DFT results

Compound, System, Method, Remark, Result
CH₃NC(CH₃)NCH(ads) → CH₃NC(CH₃)N(ads) + CH(ads) on RuAl(100) with Al termination, -, rev-vdW-DF2, not checked against measurements; the program warned about an electronic state, ΔE_rxn (species adsorbed separately) -0.21 eV
amorphous SiO2 on amorphous InGaZnO4 (model 2), Ga atom (bonded to 5 O at 1.82 to 2.17 Å; 5.7 Å into the amorphous InGaZnO4 from the interface) in a stack, PBEsol ΔSCF on HSE06 geometries, atoms' shifts narrowly missed their lab check; one small model of the interface, "E_B − ⟨E_B⟩ for Ga 2p (average taken inside the amorphous InGaZnO₄) -0.16 eV; Ga 2p XPS shift (initial-state part, referenced to the average peak position inside the amorphous InGaZnO₄ film) -0.20 eV; screening contribution to the Ga 2p binding energy shift relative to the average in the amorphous InGaZnO₄ interior 0.04 eV"
bare Mo(110), "bis(ethylcyclopentadienyl)ruthenium adsorbed on a full inhibitor layer of bis(dimethylamino)dimethylsilane (bound by SiMe2(NMe2)2 → SiC6H17N2* + ½ H2; 2.0 per nm²), 1.54 nm² cell, gas at 10 Pa", transition-state theory on r2SCAN+rVV10, not checked against measurements; with estimated vibrations, "log10 θ_eq of the intact molecule at 250 °C, neglecting reactions -7.6"
"gallium zinc oxide (amorphous, 5 Ga per 1 Zn)", "O atom (neighbours Ga at 1.85 Å (which has 3 O), Ga at 1.91 Å (5 O), Zn at 1.95 Å (4 O); 2.86 Å from the defect) at an O vacancy (charge +1; the missing O was bonded to 3 Ga; nearest metals Ga at 1.7 Å, Ga at 1.8 Å, Ga at 2.3 Å, Ga at 3.4 Å and Ga at 3.4 Å)", HSE06 on r2SCAN geometries, not checked against measurements; a learned potential made the glass; this form is never the stable one in HSE06, ¹⁷O isotropic hyperfine coupling constant -58.4 MHz; principal ¹⁷O HFCC (smallest in magnitude) -44.0 MHz; ¹⁷O hyperfine coupling A_yy (intermediate-magnitude principal value) -44.8 MHz; ¹⁷O hyperfine coupling A_zz (largest-magnitude principal value) -86.4 MHz